| Formula | Case | Method | Remark | Result |
|---|---|---|---|---|
| W at the (11-21)[1-100] symmetric tilt grain boundary in hcp Ru | substitutional solute on the Ru site, 2.39 atoms nm⁻² | r²SCAN + Landauer transport | this method missed its lab check on pure metals' clean boundaries; may not be converged | segregation-induced change in GB specific resistance 0.057 fΩ m²; RA 0.453 fΩ m²; mean probability of electron backscattering at the interface 41.5 %; ballistic Landauer conductance per unit area 0.9163 ×10¹⁵ S/m² |
| interstitial S at the asymmetric 52.2° grain boundary (3 -4 0)/(2 -11 10) (Σ75) in bcc Mo | site ranked 31 of 93 from the most stable by a learned potential, 0.67 solute atoms per nm² | PBEsol + Landauer transport | the same calculation in r2SCAN missed its lab check on pure metals' clean boundaries; the solute changed the boundary's structure | segregation-induced change in GB specific resistance 0.093 fΩ m²; RA 0.999 fΩ m²; R̄ (incident from (3 -4 0) grain) 55.2 %; R̄ (incident from (2 -11 10) grain) 54.5 %; ballistic Landauer conductance per unit area 0.5489 ×10¹⁵ S/m² |